low-cristobalite SiO2(101) with 4.9 single silanol groups per nm², then 4.9 HF per nm² added, recoil ejection of F from the surface, kick along the outward normal to the F atom, which has no covalent bonds to the surface and lies 1.97 Å below the highest atom, 1.63 nm² cell at 0 K by r2SCAN molecular dynamics (remark: not checked against measurements) => est. post-escape outward K.E. of HF (recoil energy 3.806 eV) 0.30 eV, est. post-escape outward K.E. of HF (recoil energy 6.344 eV) 1.78 eV, est. post-escape outward K.E. of HF (recoil energy 10.06 eV) 3.90 eV
bare monoclinic HfO2(001), Hf atom (bonded to 4 Cl, and to 2 O of the surface) of intact adsorbed HfCl4, coverage 0.95 per nm² by PBEsol ΔSCF on r2SCAN+rVV10 geometries (remark: its lab check passed, but had no case like this; the surface is metastable, as it has a lower form; partly dissociated, with a bond stretched by over 18%; its calibration, in a metal, may not carry over; a bond of the surface opens; less sure for a transition metal in a compound) => E_B(Hf 4f7/2) (adsorbate-free surface E_vac = 0, calibrated to one experimental line) 22.01 eV